amorphous In-Ga-Zn-O (In:Ga:Zn = 1:1:4), O atom (bonded to 1 In, 1 Ga and 1 Zn at 1.83 to 2.09 Å), defect-free, melt-quenched sample 6 by LAK on r2SCAN geometries (remark: such values missed their lab check; a learned potential made the glass) => electric quadrupole coupling constant C_Q of the O-17 nucleus 5.03 MHz
amorphous In-Ga-Zn-O (In:Ga:Zn = 2:3:1), O atom (neighbours Ga at 1.90 Å (which has 4 O), Zn at 2.03 Å (4 O), In at 2.08 Å (4 O), In at 2.41 Å (5 O); 2.58 Å from the defect) at an O vacancy (charge +2; the missing O was bonded to 4 In; nearest metals In at 2.0 Å, In at 2.3 Å, In at 2.3 Å, In at 2.4 Å and Ga at 3.8 Å) by HSE06 on r2SCAN geometries (remark: such values missed their lab check; a learned potential made the glass; includes a lasting rearrangement of the glass) => electric quadrupole coupling constant C_Q of the O-17 nucleus -3.82 MHz, η (EFG) 0.54
non-crystalline Ga$_2$O$_3$, O atom (bonded to 3 Ga; 2.70 Å from the defect) at an O vacancy holding one H (charge -1; as H on metal; the missing O was bonded to 3 Ga; nearest metals Ga at 1.5 Å, Ga at 1.7 Å, Ga at 2.0 Å, Ga at 3.1 Å and Ga at 3.3 Å) by LAK on r2SCAN geometries (remark: such values missed their lab check; a learned potential made the glass; metals trap two of the electrons) => electric quadrupole coupling constant C_Q of the O-17 nucleus 5.80 MHz
a-InGaO (In:Ga = 1:2), O atom (bonded to 3 Ga; to 1 In and 2 Ga without the defect; 2.97 Å from the defect) at an O vacancy holding one H (charge +1; as H on metal; the missing O was bonded to 3 Ga; nearest metals Ga at 1.7 Å, Ga at 1.9 Å, Ga at 2.2 Å, In at 3.2 Å and Ga at 3.7 Å) by DFT (r2SCAN) (remark: such values missed their lab check; a learned potential made the glass; includes a lasting rearrangement of the glass) => electric quadrupole coupling constant C_Q of the O-17 nucleus 4.58 MHz, η (EFG) 0.73
amorphous In-Ga-Zn-O (In:Ga:Zn = 1:3:6), O atom (bonded to 1 In and 2 Ga; 2.39 Å from the defect) at an O vacancy holding one H (charge -1; as H on metal; the missing O was bonded to 1 In, 1 Ga and 2 Zn; nearest metals Zn at 1.6 Å, Zn at 1.8 Å, Ga at 2.2 Å, In at 2.3 Å and Zn at 2.6 Å) by DFT (r2SCAN) (remark: such values missed their lab check; a learned potential made the glass; it may ionize in a larger cell; metals trap two of the electrons, and in HSE06 such forms are almost never as stable as charge +1) => electric quadrupole coupling constant C_Q of the O-17 nucleus 5.19 MHz, η (EFG) 0.48
amorphous In-Ga oxide (In:Ga = 2:1), O atom (bonded to 4 In; 3.99 Å from the defect) at interstitial H (charge -1; as H on metal; nearest metals Ga at 1.6 Å, In at 2.1 Å, In at 2.6 Å, In at 3.2 Å and In at 3.5 Å) by DFT (r2SCAN) (remark: such values missed their lab check; a learned potential made the glass; usually not the lowest form at this charge) => electric quadrupole coupling constant C_Q of the O-17 nucleus 4.35 MHz, η (EFG) 0.30
amorphous In-Ga-Zn-O (In:Ga:Zn = 1:2:1), O atom (bonded to 1 In, 1 Ga and 1 Zn; 3.10 Å from the defect) at interstitial H (charge -1; as a hydroxyl; nearest metals Zn at 2.5 Å, Ga at 2.5 Å, Ga at 2.6 Å, Zn at 2.9 Å and Ga at 3.1 Å) by LAK on r2SCAN geometries (remark: such values missed their lab check; a learned potential made the glass; it may ionize in a larger cell; metals trap two of the electrons, and in HSE06 such forms are almost never as stable as charge +1; includes a lasting rearrangement of the glass) => electric quadrupole coupling constant C_Q of the O-17 nucleus 4.52 MHz
amorphous In-Ga-Zn-O (In:Ga:Zn = 3:2:1), O atom (of a hydroxyl; neighbours Zn at 2.03 Å (which has 4 O), In at 2.23 Å (5 O), In at 2.24 Å (6 O); H at 0.969 Å; 0.97 Å from the defect) at interstitial H (charge +1; as a hydroxyl; nearest metals Zn at 2.3 Å, In at 2.4 Å, In at 2.6 Å, In at 2.7 Å and In at 3.5 Å) by DFT (r2SCAN) (remark: such values missed their lab check; a learned potential made the glass) => electric quadrupole coupling constant C_Q of the O-17 nucleus -5.37 MHz, η (EFG) 0.41